DFT results

Q: What does r2SCAN+rVV10 give for Hg5In2Se8 (I-4m2)?
A: The average volume per atom is 29 A^3/atom.

Task: estimate the r2SCAN+rVV10 result for Mg(HSeO₃)₂·4H₂O (C2/c, monoclinic).
Answer: average volume per atom 10 A^3/atom

Task: estimate the r2SCAN+U result for CuPd2F6 (P42/mnm).
Answer: average volume per atom 13 A^3/atom

Task: estimate the r2SCAN+rVV10 result for Tl₁₂O₅Se (C2/m, monoclinic).
Answer: average volume per atom 24 A^3/atom

Q: What does r²SCAN give for VRh₄Zn₂Sn (P4/mmm, tetragonal)?
A: The average volume per atom is 14 A^3/atom.

Task: estimate the r2SCAN+U+rVV10 result for C10H32CoN6O16S2 (P-1).
Answer: average volume per atom 9 A^3/atom

Q: What does r²SCAN give for SrRuOsO6 (P312)?
A: The average volume per atom is 14 A^3/atom.

Q: What does r²SCAN give for CsPt(SO₄)₂ (P-1, triclinic)?
A: The average volume per atom is 16 A^3/atom.